First-principles data

Formula; Space group; System; Theory; Remark; Result
silicon nitride wet-etch step in which aqueous H3O⁺ breaks the Si-N bond of the model cluster Si(NH2)(OH)2-NHSiH3 by acid hydrolysis; -; associative pathway, 3 additional explicit waters, etchant concentration 1 mol/L; DLPNO-CCSD(T)/CBS//B3LYP-D4 plus ωB97M-V/SMD solvation; this method missed its lab check; "free energy of the Si–N bond-breaking transition state TS4 relative to the isolated reactants at 25 °C -25.5 kJ/mol; ΔG of the product complex vs. separated reactants (25 °C) -54.4 kJ/mol"
single Zn_Al defect 1.1 Å beneath the Al-terminated Al3Ti(110) surface; -; -; r²SCAN+rVV10 on rescaled rev-vdW-DF2 geometries; the same calculation in rev-vdW-DF2 missed its lab check on pure metals; "ΔE_sub (Zn from Zn(s), Al to Al(s)) 0.61 eV; energy change on moving the impurity to this site from an equivalent site 4.0 Å below the surface 0.00 eV"
the gas-phase dissociative ionization e⁻ + Co(CO)(NO)(PH3) → Co(NO)(PH3) + CO⁺ + 2 e⁻; -; -; ωB97M-V//ωB97X-D3(BJ); "not checked against measurements; spin-contaminated"; thermochemical threshold Eth(0 K) 15.55 eV
the reaction N2O* → N2* + O* on Ru(0001) precovered with 7.9 CO per nm²; -; 1.02 nm² cell; r²SCAN+rVV10//rev-vdW-DF2; the same calculation in rev-vdW-DF2 missed its lab check on clean surfaces' barriers; "activation energy from the adsorbed reactant 0.38 eV; ETS − E(separately adsorbed products) 3.12 eV; transition-state energy relative to the gas-phase reactant -0.70 eV; change in transition-state energy from the clean surface, with both energies relative to the gas 0.74 eV"
gaseous BCl; -; name: boron monochloride; ωB97X-D3(BJ); -; B–Cl distance 1.716 Å
a 3-atom Cu cluster on Si(111), with one H on each top Si atom; -; -; r²SCAN+rVV10; "this method missed its lab check; reactions weren't searched for, so a lower one may exist"; energy of the surface-bond-breaking configuration relative to the lowest-energy intact configuration -0.91 eV
bare RuAl(110); -; O atom (bonded to C and Al, and to Al of the surface) of intact adsorbed AlMe2(OiPr), coverage 1.00 per nm²; RPBE ΔSCF on r²SCAN+rVV10 geometries; "not checked against measurements; at best metastable, as a reacted form is lower"; core-level O 1s binding-energy shift (relative to O bonded to C and Al in gaseous AlMe2(OiPr), after adding the adsorbate-free surface's work function) -0.61 eV
CH3CH2OH* → CH3CHOH* + H* on Mo(110) already carrying 5.3 × 10¹⁴ Br adatoms/cm²; -; in-plane cell area 1.12 nm²; rev-vdW-DF2; "this method missed its lab check on clean surfaces' barriers; the layer rearranges into a higher form than its reference, and a lower one may exist; the barrier may be too high, as the path starts above the reactants' lowest state"; "activation energy from the adsorbed reactant 0.90 eV; ETS − E(separately adsorbed products) 0.82 eV"
NiSi; Pnma; Pt-Pt pair (Pt on Ni's site), MnP type structure, 96-site supercell; RPBE on rescaled r²SCAN geometries; not checked against measurements; E_bind for the most energetically favourable geometry found (positive if bound) 0.003 eV
amorphous InGaZnO4 (a-InGaZnO4); -; Ga atom (bonded to 5 O at 1.88 to 1.99 Å), quenched, defect-free, sample ID 2; r²SCAN with semicore states; "such values missed their lab check; a learned potential made the glass"; quadrupole interaction constant C_Q of the ⁷¹Ga nucleus 30.6 MHz
Ge-doped monoclinic Hf0.5Zr0.5O2 (P21/c) with 3.12% of cation sites doped and uncompensated O vacancies on 1.56% of O sites; -; zero external stress, random alloy modelled by one Zr16Hf15GeO63 SQS; hybrid DFT (HSE06); not checked against measurements; calculated bandgap (counting any defect levels) 3.7 eV
an O vacancy near the interface of amorphous SiO2 on amorphous InGaZnO4; -; 5.6 Å into the amorphous SiO2 from interface 2, at a site bonded to 2 Si; hybrid DFT (HSE06); "one site in one model; not converged with the cell's size; this method missed its lab check"; effective correlation energy U_eff at charge state +1 -3.33 eV
trinickel silicide (Ni3Si); Pm-3m; slip by 1/2[1-10] on the (111) plane, interplanar spacing 2.00 Å at the slip plane; RPBE on r²SCAN geometries; not checked against measurements; unstable stacking energy, atoms relaxed laterally as well as along the fault normal 781 mJ/m²
substrate-free ZrO2 film with a thickness of 16 cation layers, cut parallel to the (101) plane of the polar Pca21 crystal; -; bare slab, polar direction along c, face labels follow the polarization of the bulk-truncated structure; r²SCAN+rVV10; "not checked against measurements; the film left that phase as it relaxed, and what it became depends on the search"; "effective coordination number (ECoN) of cation layer 13 from the positive polar face 6.4; effective coordination number (ECoN) of cation layer 14 from the positive polar face 6.5; effective coordination number (ECoN) of cation layer 15 from the positive polar face 5.8; effective coordination number (ECoN) of cation layer 16 from the positive polar face 5.2"
perovskite cell of 4 SrTiO3 units with 1 of its titanium atoms replaced by carbon; -; fully relaxed, space group P1; DD-PBE0 on r²SCAN+rVV10 geometries; not checked against measurements; calculated bandgap 4.2 eV
O-vacancy defect near the interface of an amorphous HfO2 film on amorphous InGaZnO4; -; d = 5.1 Å from interface 1 into a-InGaZnO4, first shell 2 Ga / 1 In / 1 Zn; hybrid DFT (HSE06); "one site in one model; shallow levels aren't counted; the defect moves or rebonds away from this site; a lower structure may be missing"; charge state stable throughout the band gap of amorphous InGaZnO4 2 e